DFT results

When triphylite (lithium ferrophosphate) is calculated with r2SCAN+U, the theoretical band gap after complete Li removal is 2.75 eV.
We ran r2SCAN+U on tetragonal Li₂Ni₅MnO₈ [P4₂/mmc] (element: Li) and found that its theoretical band gap after complete Li removal is 0.00 eV.